DFT results

[DFT-r2SCAN] amorphous InGaZnO4 (cooled at 3 K/ps), Zn atom (bonded to 5 O at 1.89 to 2.33 Å), defect-free, quenched sample 5 (remark: such values missed their lab check; a learned potential made the glass): quadrupole coupling C_Q of ⁶⁷Zn = -31.3 MHz, field-gradient asymmetry η = 0.45